Computed values

## GaCa3O (Pm-3m), Hg incorporated on the Ga sublattice, sublattice concentration 1/7
DFT-r2SCAN results
substitution energy: -0.12 eV

## ordered MoS0.5Se1.5 (Pmm2), Fe incorporated on the Mo sublattice (site 3 of 4), sublattice concentration 1/8
DFT-HSE06 results
remark: doubtful: it includes the strain energy of another functional's geometry
substitution energy: 3.19 eV

## CoGaSn (F-43m), Zn substituting for Ga, 1 in 8
rev-vdW-DF2 results
remark: doubtful: it includes the strain energy of another functional's geometry
substitution energy: 0.22 eV

## TiCuSn4 (P4/mcc), W substituting for Ti, 1 in 4
DFT-PBEsol results
substitution energy: 1.08 eV

## CsLaSTe (R3m), Lu substituting for La, 1 in 13
DFT-r2SCAN results
substitution energy: 0.79 eV

## SnPb3O6 (R-3), As incorporated on the Sn sublattice, sublattice concentration 1/4
PET-OMAD-S (machine-learned potential) results
substitution energy: 1.50 eV

## AlPtCoTi (I-4m2), Ta incorporated on the Ti sublattice, sublattice concentration 1/8
DFT-HSE06 results
substitution energy: 1.34 eV

## ZnLaSi (P-6m2), Au incorporated on the Zn sublattice, sublattice concentration 1/8
OFR2 results
remark: doubtful: it includes the strain energy of another functional's geometry
substitution energy: -0.54 eV

## ordered Mg0.375Cd0.25Zn0.375Se (Pm), Hg incorporated on the Zn sublattice (site 2 of 3), sublattice concentration 1/6
AM05 results
remark: doubtful: it includes the strain energy of another functional's geometry
substitution energy: 0.46 eV

## Li2RbSbBr6 (R-3), Cd incorporated on the Sb sublattice, sublattice concentration 1/4
vdW-DF3-opt2 results
substitution energy: 0.46 eV

## luzonite Cu3AsS4, Te incorporated on the Cu sublattice (site 1 of 2), sublattice concentration 1/12
r2SCAN+rVV10 results
substitution energy: 2.43 eV

## Zn2La3Sr (P4/mmm), Cu incorporated on the Zn sublattice, sublattice concentration 1/8
BEEF-vdW results
remark: doubtful: it includes the strain energy of another functional's geometry
substitution energy: 0.40 eV

## TiFe4Si3 (P4/mmm), Sb incorporated on the Si sublattice (site 3 of 3), sublattice concentration 1/12
DFT (LDA) results
remark: doubtful: it includes the strain energy of another functional's geometry
substitution energy: 3.40 eV

## In2IrSr (Cmcm), K incorporated on the Sr sublattice, sublattice concentration 1/8
DFT-HSE06 results
remark: doubtful: it includes the strain energy of another functional's geometry
substitution energy: 1.83 eV

## pentamolybdenum trisilicide (C2/c), Zr incorporated on the Mo sublattice (6-fold site), sublattice concentration 1/20
r2SCAN+SOC results
remark: doubtful: it includes the strain energy of another functional's geometry
substitution energy: 0.14 eV

## AlCrZnS4 (Imma), Ga incorporated on the Al sublattice, sublattice concentration 1/4
r2SCAN+rVV10 results
substitution energy: 1.51 eV

## WHfSi (Pnma), Cr incorporated on the W sublattice, sublattice concentration 1/8
GAM results
remark: doubtful: it includes the strain energy of another functional's geometry
substitution energy: 0.22 eV

## PtHfSi (Pnma), Ga incorporated on the Si sublattice, sublattice concentration 1/8
r2SCAN+SOC results
substitution energy: 0.65 eV

## Sc2K2As2O (I4/mmm), Sr incorporated on the K sublattice, sublattice concentration 1/10
DFT-r2SCAN results
substitution energy: -1.16 eV

## ordered In0.25Al0.75P0.25As0.75 (Pmm2), Pb incorporated on the In sublattice, sublattice concentration 1/4
DFT-r2SCAN results
substitution energy: 1.67 eV

## Mn3N2 (P4/mmm), Ti substituting for Mn (5-fold site), 1 in 24
r2SCAN+rVV10 results
substitution energy: -1.85 eV

## AlMgCa (P-62m), Ge incorporated on the Al sublattice (next to 6 Ca and 3 Mg), sublattice concentration 1/9
DFT-PBEsol results
substitution energy: -1.34 eV

## Ti3SiO (Cmcm), F substituting for O, 1 in 6
SevenNet-0 (machine-learned potential) results
substitution energy: 1.40 eV

## Ga5In2P4As3 (Cm), Sn incorporated on the Ga sublattice (site 2 of 5), sublattice concentration 1/10
DFT-HSE06 results
remark: doubtful: it includes the strain energy of another functional's geometry
substitution energy: 1.94 eV

## Ti2Sn (P63/mmc), Y substituting for Sn, 1 in 12
DFT-HSE06 results
substitution energy: 3.05 eV

## ordered Hf0.2Zr0.8Zn (P4/mmm), Ta incorporated on the Hf sublattice, sublattice concentration 1/4
DFT-r2SCAN results
substitution energy: 0.92 eV

## InNb3 (Pm-3n), Pd incorporated on the In sublattice, sublattice concentration 1/8
DFT-r2SCAN results
remark: doubtful
substitution energy: -0.42 eV

## SnInAu (P63mc), Zn incorporated on the Au sublattice, sublattice concentration 1/8
DFT-HSE06 results
substitution energy: 0.57 eV

## Pd2AuSnSb (P3m1), Al substituting for Sn, 1 in 6
optB88-vdW results
remark: doubtful: it includes the strain energy of another functional's geometry
substitution energy: -1.12 eV

## BZO (I4/mcm), H incorporated on the O sublattice (6-fold site), sublattice concentration 1/24
r2SCAN+rVV10 results
substitution energy: 5.92 eV

## Ga2AlBP4 (P3m1), S substituting for P (next to 1 Al and 3 Ga), 1 in 16
r2SCAN+rVV10 results
substitution energy: 0.25 eV

## AlInLa (P31m), Sn incorporated on the In sublattice, sublattice concentration 1/9
DFT-PBEsol results
substitution energy: -0.34 eV